[MACE-MPA-0 (machine-learned potential)] Ba4GaTaO8 (C2/m) (remark: without LO-TO splitting): highest optical phonon frequency at Γ = 677 cm^-1
[PBE+D3(BJ)] monoclinic antimony sulfide (C2/m), +1.5% (001) biaxial strain (remark: without LO-TO splitting): highest optical phonon frequency at Γ = 314 cm^-1